DFT results

niobium aluminum carbide Nb3AlC (Pm-3m) | OFR2 | density of electronic states g(E) within roughly 0.2 eV on either side of the Fermi level 1.314 states/eV per atom
cesium sodium lead fluoride CsNaPbF6 (P312) | HSE06+BSE | binding energy E_bind of the lowest momentum-direct exciton 3.573 eV | energy of the lowest optically active exciton 2.815 eV
In2Al4As3PSb2 (C2) | optB88-vdW (remark: doubtful: it includes the strain energy of another functional's geometry) | excess enthalpy over a mechanical mixture of Imm2 InAl2P2Sb and Imm2 InAl2As2Sb -0.424 meV per atom
magnesium cadmium zinc oxide Mg2CdZnO4 (P-4m2) | r2SCAN meta-GGA | m_e* 0.29 m0